{"formula": "LaMg2PtGa intermetallic", "sg": "I4mm, no. 107", "xc": "DFT (r2SCAN)", "lightness (L*)": 82, "a* (CIELAB colour)": 2, "color parameter b*": 5, "C* (CIELAB color)": 5}
{"formula": "lead technetium iodide PbTcI6", "sg": "C2/m, no. 12", "xc": "r2SCAN+rVV10", "effective mass of holes in the b direction [mₑ]": 0.88, "hole band mass in a direction inclined at 5° to [100] [mₑ]": 1.2, "hole effective mass at 5° from the normal to the ab plane [mₑ]": 1.2}